DFT results

compound; space group; functional; remark; E_form [eV/atom]
magnesium beryllium mercury telluride Mg2BeHgTe4; P-42m; r2SCAN meta-GGA; -; -0.66
tantalum zirconium carbide Ta2ZrC3; Immm; rSCAN; doubtful: it includes the strain energy of another functional's geometry; -0.88